Compound, Symmetry, Theory, Largest lasting moment of a d shell in the paramagnet [μB], Largest instantaneous moment of a d shell [μB], Mass enhancement of the quasiparticles
Ta₂NbHfN₄, Pmm2, PBEsol+DMFT, 0.128, 1.579, 1.044